Calculated properties

Within DFT (r2SCAN), a (310) slab of cubic N4SiTa3 (space group Pm-3m) (top layer a half-occupied layer of Ta2N2, then TaSiN2) is found to have a work function φ of 4.04 eV.
Within r²SCAN with HSE06 band edges, a substitutional N impurity at the O site (N_O) in rhombohedral Ba3O8V2 (space group R-3m) (Wyckoff site 6c, atomic coordinates 0, 0, 0.33) (remark: further charges may be stable) is found to have a no-phonon line energy for electron trapping by the defect in charge state 0 of 3.04 eV, a Franck-Condon shift d_FC for capture of an electron by a center of charge 0 of 1.21 eV, an average phonon energy for electron capture in charge state 0 of 66 meV, a classical barrier for nonradiative electron capture in the 0 charge state of 0.69 eV, a peak photon energy emitted if electron capture by the 0 charge state is radiative of 1.83 eV and an emission bandwidth at room temperature for electron capture by a center of charge 0 of 0.72 eV.